Computed values

When tetragonal SrNiAuGa2 in P4/nmm, no. 129 is calculated with r2SCAN meta-GGA, the elastic tensor component C11 is 128 GPa, the elastic tensor component C12 is 53.5 GPa, the elastic tensor component C13 is 63.6 GPa, the elastic tensor component C33 is 102 GPa and the elastic tensor component C66 is 19.6 GPa.
When tetragonal Ba4AsP2 in I-42d, no. 122 is calculated with r²SCAN+rVV10, the elastic tensor component C11 is 65.4 GPa, the elastic tensor component C12 is 20.5 GPa, the elastic tensor component C13 is 22.2 GPa, the elastic tensor component C33 is 67.9 GPa, the elastic tensor component C44 is 12.1 GPa and the elastic tensor component C66 is 9.0 GPa.
We ran r2SCAN meta-GGA on AgCu2F6 in P21/c and found that its elastic tensor component C44 is 24.4 GPa, its elastic tensor component C55 is 22.1 GPa, its elastic tensor component C66 is 62.7 GPa, its elastic tensor component C15 is -12.9 GPa, its elastic tensor component C25 is -0.5 GPa and its elastic tensor component C35 is -6.3 GPa.
We ran r²SCAN+rVV10 on monoclinic C6H5O3PSn (tin(II) phenylphosphonate) in Cc, no. 9 and found that its elastic tensor component C46 is -6.1 GPa.
We ran r2SCAN meta-GGA on monoclinic Zr3InN in C2/m, no. 12 and found that its elastic tensor component C46 is 0.1 GPa.
We ran r²SCAN+U on triclinic NaTiSi2O6 in P-1, no. 2 and found that its elastic tensor component C44 is 46.3 GPa, its elastic tensor component C55 is 63.4 GPa, its elastic tensor component C66 is 63.2 GPa, its elastic tensor component C14 is 4.7 GPa, its elastic tensor component C15 is -32.3 GPa and its elastic tensor component C16 is -26.9 GPa.
When CaLaCuGa in F-43m is calculated with r2SCAN meta-GGA, the elastic tensor component C11 is 71.9 GPa, the elastic tensor component C12 is 40.1 GPa and the elastic tensor component C44 is 32.8 GPa.
We ran r2SCAN meta-GGA on orthorhombic La3PdZn3 in Imm2, no. 44 and found that its elastic tensor component C11 is 50.8 GPa, its elastic tensor component C12 is 34.1 GPa, its elastic tensor component C13 is 35.4 GPa, its elastic tensor component C22 is 78.4 GPa, its elastic tensor component C23 is 45.0 GPa and its elastic tensor component C33 is 71.7 GPa.
When triclinic C12H7ClFN3 in P-1, no. 2 is calculated with r²SCAN+rVV10, the elastic tensor component C45 is 0.3 GPa, the elastic tensor component C46 is -0.1 GPa and the elastic tensor component C56 is 0.2 GPa.
When orthorhombic Cs2CoSiO4 in Cmc2_1, no. 36 is calculated with r²SCAN+U, the elastic tensor component C44 is 6.9 GPa, the elastic tensor component C55 is 12.4 GPa and the elastic tensor component C66 is 12.1 GPa.
We ran r²SCAN+rVV10 on C10H18O4Sn2 in P-1 and found that its elastic tensor component C11 is 20.5 GPa, its elastic tensor component C12 is 7.5 GPa, its elastic tensor component C13 is 11.0 GPa, its elastic tensor component C22 is 31.7 GPa, its elastic tensor component C23 is 12.6 GPa and its elastic tensor component C33 is 19.3 GPa.
We ran r2SCAN meta-GGA on tetragonal VSi2 (vanadium disilicide) in I4/mmm, no. 139 and found that its elastic tensor component C11 is 257 GPa, its elastic tensor component C12 is 181 GPa, its elastic tensor component C13 is 92.6 GPa, its elastic tensor component C33 is 444 GPa, its elastic tensor component C44 is 220 GPa and its elastic tensor component C66 is 201 GPa.
We ran r²SCAN+rVV10 on rhombohedral Zr3NbS8 in R-3m, no. 166 and found that its elastic tensor component C11 is 136 GPa, its elastic tensor component C12 is 23.3 GPa, its elastic tensor component C13 is 9.0 GPa, its elastic tensor component C33 is 36.4 GPa, its elastic tensor component C44 is 5.5 GPa and its elastic tensor component C14 is 1.2 GPa.
We ran r²SCAN+rVV10 on monoclinic Al2Se5 in C2/m, no. 12 and found that its elastic tensor component C46 is -0.6 GPa.
We ran r2SCAN meta-GGA on Ta6W5Ga in Immm and found that its elastic tensor component C44 is 97.7 GPa, its elastic tensor component C55 is 93.2 GPa and its elastic tensor component C66 is 89.7 GPa.
When orthorhombic Zr2NbCo2 in Immm, no. 71 is calculated with r2SCAN meta-GGA, the elastic tensor component C44 is 36.4 GPa, the elastic tensor component C55 is 35.1 GPa and the elastic tensor component C66 is 50.2 GPa.